DFT results

DFT-PBEsol predicts that a neutral N vacancy in TaMoN2 [P-3m1] (36-atom cell) has a mean density of states in a window of roughly ±0.4 eV centred on EF of 0.392 states/eV per atom.